compound & symmetry & method & formation enthalpy [eV/atom] \\
\hline
orthorhombic ordered ZnI1.5Cl0.5 & #17 & r²SCAN+rVV10 & -0.85 \\
PbZrCl2 & P-3m1 & r²SCAN+rVV10 & -1.46 \\
ScSe2S & Cmcm & vdW-DF3-opt2 & -1.17 \\
trigonal PtY2Se2 & #164 & DFT (r2SCAN) & -1.53 \\